YMg2Au(041) surface [Cmcm] / r²SCAN / specific surface energy 1.09 J m⁻²